Calculated properties

With r²SCAN, we obtain for the (010) surface of M-LiTa₃O₈ (outermost layer 2 O, subsurface 2 O and Ta) a surface energy of 1.20 J/m². With r²SCAN, we obtain for the (110) surface of Sr2TmReO6 (Fm-3m) (ending in 2 O over Sr2TmReO2) a surface energy of 1.36 J/m². Calculations on the (011) surface of ZrTa₂C₃ (No. 71) (outermost layer half a layer of Zr, subsurface C) with r²SCAN yield a surface energy of 2.82 J/m². Calculations on the (0001) surface of SrNi₂Ge (No. 194) (outermost layer half a layer of Sr, subsurface Ni) with r²SCAN yield a surface energy of 1.04 J/m². With r²SCAN+U+rVV10, we obtain for the (010) surface of KMo₂O₂Cl₇ (No. 15) (outermost layer Cl (out of KCl₃), subsurface O₂Cl₂, 2 Mo, 2 Cl, KCl₂ (out of KCl₃) and KCl₃) a surface energy of 0.17 J/m². With r²SCAN, we obtain for the (10-10) surface of InAlO3 (P63/mmc) (ending in AlO2 over In2O2) a surface energy of 1.21 J/m². Calculations on the (101̄1) surface of Cs₃Tl₂Cl₉ (No. 167) (outermost layer Cl (out of CsCl₃), subsurface CsCl₂ (out of CsCl₃) and Tl) with r²SCAN+rVV10 yield a surface energy of 0.24 J/m². Calculations on the (010) surface of SrMn(SeO₃)₂ (No. 14) (outermost layer O, subsurface half a layer of Se, O and SrO) with r²SCAN+U yield a surface energy of 0.48 J/m².